DFT results

An O atom (bonded to 2 In and 1 Ga; 3.99 Å from the defect) at interstitial H (charge +1; as a hydroxyl; nearest metals In at 2.4 Å, Ga at 2.4 Å, Ga at 2.5 Å, In at 2.6 Å and In at 3.8 Å) in a-InGaO (In:Ga = 1:1) was studied in LAK on r2SCAN geometries (remark: such values missed their lab check; a learned potential made the glass), where its ¹⁷O QCC (C_Q) equals 5.83 MHz.
An O atom (bonded to 3 Ga; 3.83 Å from the defect) at interstitial H (charge -1; as a hydroxyl; nearest metals Ga at 2.4 Å, Ga at 2.4 Å, Ga at 2.5 Å, Ga at 3.0 Å and Ga at 3.2 Å) in amorphous-phase Ga<sub>2</sub>O<sub>3</sub> was studied in LAK on r2SCAN geometries (remark: such values missed their lab check; a learned potential made the glass; metals trap two of the electrons), where its ¹⁷O QCC (C_Q) equals 5.87 MHz.
Within HSE06 on r2SCAN geometries, an O atom (bonded to 3 In and 1 Zn; 2.82 Å from the defect) at an O vacancy (charge +2; the missing O was bonded to 3 In and 1 Zn; nearest metals In at 2.0 Å, Zn at 2.4 Å, In at 2.5 Å, In at 2.6 Å and Zn at 3.2 Å) in a-InZnO (In:Zn = 2:1) (remark: such values missed their lab check; a learned potential made the glass) is found to have a ¹⁷O QCC (C_Q) of -1.89 MHz.
An O atom (bonded to 3 In and 1 Ga; 2.87 Å from the defect) at an O vacancy (charge +2; the missing O was bonded to 3 In and 1 Ga; nearest metals Ga at 2.3 Å, In at 2.6 Å, In at 2.6 Å, In at 2.6 Å and Zn at 2.7 Å) in a-InGaZnO (In:Ga:Zn = 4:1:1) was studied in LAK on r2SCAN geometries (remark: such values missed their lab check; a learned potential made the glass; the sign means little, as η is near 1), where its ¹⁷O QCC (C_Q) equals -1.56 MHz.